{"formula": "MnSeTe", "sg": "P3m1", "case": "2D form, 2L", "xc": "LDA", "cleavage energy [J/m2]": 0.30}